- Nb6Zn7 (R-3m), -4.5% equibiaxial strain in (0001): LDA (0001) out-of-plane strain 3.640 %
- TaNbCo4 (P-6m2), +1% biaxial strain in the (0001) plane: PBEsol (0001) out-of-plane strain -0.798 %
- In4GaAlAs6 (P3m1), +1.6% equibiaxial strain in (0001): LDA (0001) out-of-plane strain -1.000 %
- NbSiC2 (P3m1), -1% equibiaxial strain in (0001): PBE (0001) out-of-plane strain 0.570 %
- GaAlAsSb (R3m), +1.6% equibiaxial strain in (0001): PBE (0001) out-of-plane strain -0.752 %
- WN (P63mc), +3% equibiaxial strain in (0001): PBEsol (0001) out-of-plane strain -2.172 %
- VMoN2 (P-6m2), +1% equibiaxial strain in (0001): PBEsol (0001) out-of-plane strain -0.500 %
- Ba2BiTaO6 (R-3), -1% biaxial strain in the (0001) plane: PBE (0001) out-of-plane strain 1.038 %
- Sn2GeSe3 (P-3m1), -2.25% equibiaxial strain in (0001): PBE (0001) out-of-plane strain 2.098 %
- Na2PdC2 (P-3m1), +1% equibiaxial strain in (0001): PBEsol (0001) out-of-plane strain -0.086 %
- Cd7S6Se (R3m), -0.5% equibiaxial strain in (0001): PBE (0001) out-of-plane strain 0.416 %
- InAlN2 (P3m1), -2% equibiaxial strain in (0001): PBE (0001) out-of-plane strain 1.238 %
- CdCl2-type NiCl2 (R-3m), -2% biaxial strain in the (0001) plane: r2SCAN+rVV10 (0001) out-of-plane strain 1.305 %
- Co2Ni3Cu2 (R3m), -3% equibiaxial strain in (0001): PBE (0001) out-of-plane strain 1.792 %
- CoNi2TeO6 (R3), -1.5% biaxial strain in the (0001) plane: PBE (0001) out-of-plane strain 1.558 %
- W4Se7Te (P3m1), +1.5% equibiaxial strain in (0001): PBE+D3(BJ) (0001) out-of-plane strain -0.573 %